First-principles data

crystal; symmetry; case; theory; remark; result
KNaCu2Te2; P-3m1; -; MACE-MPA-0 (machine-learned potential); -; frequency of the lowest Γ-point optical mode (negative values denote imaginary frequencies) 33.19 cm-1
TaGe; P213; As substituting for Ge, 1 in 16; r²SCAN; -; substitution energy -0.46 eV
Ta5MoN6; P-6, hexagonal; -; PET-OMAD-S (machine-learned potential); -; "elastic stiffness c44 195.2 GPa; VRH Poisson's ratio 0.265"
ordered SrSn0.75Ge0.25; Pmm2, orthorhombic; -; r²SCAN; -; average volume per atom 33.4 Å^3/atom
PtIn2(101); I4/mcm, tetragonal; 6.4 Å slab; PET-OMat-S (machine-learned potential); -; specific surface energy 0.62 J m⁻²
Ti2V2Cr; Fmmm, orthorhombic; -; r²SCAN; -; DOS near EF (about ±0.4 eV) 1.444 states/eV per atom
Ba2PtAuAl4(010); Amm2, orthorhombic; 10.7 Å slab; SG4; -; work function Φ 3.66 eV
CuAl2-type AgIn2; -; Pt at the Ag position (PtAg), substitution level 1/8; r²SCAN; -; DOS near EF (about ±0.4 eV) 0.363 states/eV per atom
ordered In0.75Ga0.25As0.25Sb0.75; R3m, rhombohedral; Cd at the In position (CdIn) (next to 3 As and 1 Sb), substitution level 1/12; PET-OMat-S (machine-learned potential); -; substitution energy 0.35 eV
Sc3RuAg2(110); P4/mmm, tetragonal; 6.9 Å slab; HSE06; -; calculated band gap 0.00 eV
ordered Cd0.5Zn0.5S0.5Se0.5(110); Pmn21, orthorhombic; 14.0 Å slab; r2SCAN+SOC; -; electron affinity χ 4.12 eV
ordered LuPt5As0.5P0.5; I4/mmm, tetragonal; -; AM05; doubtful: it includes the strain energy of another functional's geometry; E_f -0.76 eV atom⁻¹
KYSiS4; P21; -; HSE06; -; "calculated widest gap in the density of states around EF 3.902 eV; calculated E_gap (HOMO-LUMO) 3.902 eV"
Sn2GeSi4C3; Cm, monoclinic; -; r²SCAN; -; "theoretical density 4.928 g cm⁻³; nearest-neighbor distance averaged over all atoms 2.075 angstrom; lattice constant a 20.04 angstrom; unit-cell parameter b 3.225 angstrom; cell length c 4.905 angstrom; β (conventional cell) 102.9 deg"
Rb4Hg2O(110); C2/m, monoclinic; 12.3 Å slab; PBEsol; -; work function Φ 1.86 eV
Sc2PtSn; P21/m; (010) surface, 6.6 Å film; PBEsol; -; DOS near EF (about ±0.2 eV) 0.645 states/eV per atom
ZrTaSi; I4/mmm, tetragonal; -; HSE06; doubtful: it includes the strain energy of another functional's geometry; E_f -0.81 eV atom⁻¹
ordered Hg0.5Zn0.5S0.75Se0.25(010); Cm, monoclinic; 10.0 Å slab; PBEsol; -; calculated band gap 1.26 eV
HMnCl3; -; In substituting for Mn in a sheet, 1 in 6; LDA; "not the ground state; doubtful: it includes the strain energy of another functional's geometry"; substitution energy 0.75 eV
Nb2Ir2GaBi; Fdd2, orthorhombic; Fe at the Ir position (FeIr), substitution level 1/8; PBEsol; -; substitution energy 1.24 eV
Rb2Co2NiS4; Fmmm, orthorhombic; Au at the Ni position (AuNi), substitution level 1/4; HSE06; -; "lattice constant a 5.885 angstrom; unit-cell parameter b 10.10 angstrom; cell length c 14.21 angstrom; doped-site bond distance d_avg, averaged over the 4 nearest neighbours 2.454 angstrom; relative change in volume per atom 2.121 %"
RbLi2AsCl6; R-3, rhombohedral; -; PBEsol; -; E_f -1.47 eV atom⁻¹
Mg3Ga2Al(010); Ibam, orthorhombic; 14.2 Å slab; LDA; doubtful; work function Φ 3.39 eV
Mg2Ag2In; P4/mbm; (100) surface, 11.3 Å film; PBEsol; doubtful; DOS near EF (about ±0.2 eV) 0.334 states/eV per atom